According to r2SCAN+rVV10, HgIn [R-3m] has a magnetization M of 0.00 μB/atom.
According to r2SCAN+rVV10, Al₄Si₄C₇ [R-3m] has a magnetization M of 0.00 μB/atom.
According to rev-vdW-DF2, mercury(I) oxide (Hg₂O) [P2₁/m] has a magnetization M of 0.00 μB/atom.
At the r²SCAN level, VCoB₂ [Pnma] shows a magnetization M of 0.00 μB/atom.
According to r2SCAN+rVV10, CsYTe2 [P63/mmc] has a magnetization M of 0.00 μB/atom.
At the r2SCAN+rVV10 level, barium hydrogen sulfide (Ba(SH)₂) [P2₁/m] shows a magnetization M of 0.00 μB/atom.
According to PBEsol, Ti4GaN2H [P3m1] has a magnetization M of 0.00 μB/atom.
According to r²SCAN, BaPtAg3 [I4mm] has a magnetization M of 0.00 μB/atom.
According to r²SCAN, Sr₂PdH₆ [Fm-3m] (remark: the magnetic order is undecided) has a magnetization M of 0.00 μB/atom.
According to HSE06, LiSi(CN₂)N [P3m1] has a magnetization M of 0.00 μB/atom.
At the r²SCAN level, Zr₄C₃O [Pm-3m] shows a magnetization M of 0.00 μB/atom.
At the PBE level, LuMnCoB₂ [I-4m2] shows a magnetization M of 0.40 μB/atom.
At the r²SCAN level, ScCuSn [F-43m] shows a magnetization M of 0.00 μB/atom.
At the r²SCAN level, ZrAgSn [P6₃mc] shows a magnetization M of 0.00 μB/atom.
At the r2SCAN+rVV10 level, sodium hexafluorophosphate (NaPF₆) [P6₃22] shows a magnetization M of 0.00 μB/atom.
At the r²SCAN level, Ba₃ReN₄F [I4/mcm] shows a magnetization M of 0.00 μB/atom.
At the r2SCAN+D4 level, Hg₂AsI [Pmma] shows a magnetization M of 0.00 μB/atom.
At the vdW-DF-cx level, TaNbS [P4/nmm] shows a magnetization M of 0.00 μB/atom.
At the r2SCAN+rVV10 level, Li₂Br₃O₂(ClO₂) [P-1] shows a magnetization M of 0.00 μB/atom.
At the r²SCAN level, CaPb₂GeS₄ [R-3m] shows a magnetization M of 0.00 μB/atom.
At the r²SCAN level, SrAg4Cd [P-6m2] shows a magnetization M of 0.00 μB/atom.
At the r²SCAN level, BaPd₂Ge [P6₃/mmc] shows a magnetization M of 0.00 μB/atom.
At the r²SCAN level, ThRuSi [P4/nmm] shows a magnetization M of 0.07 μB/atom.
According to r2SCAN+rVV10, AlSnO₃ [P-31m] has a magnetization M of 0.00 μB/atom.